Computed values

bare W(110) surface, reaction HfCl4 → HfCl3* + Cl* at a full inhibitor layer of hexanethiol (bound by HexSH → C6H13S* + ½ H2; 6.1 per nm²), surface cell area 1.48 nm², p = 10 Pa by transition-state theory on r2SCAN+rVV10 (remark: not checked against measurements; a higher saddle may lie on the way; from a constrained structure, not a true saddle; the inhibitors move aside, over an unknown barrier; the top may be a constrained point on the way into the layer; with estimated vibrations) -> log10 of the pre-exponential factor for the reaction from the adsorbed state in s⁻¹ at 250 °C 11.8, base-10 logarithm of the unimolecular rate constant from the adsorbed state in s⁻¹ at 250 °C -6.9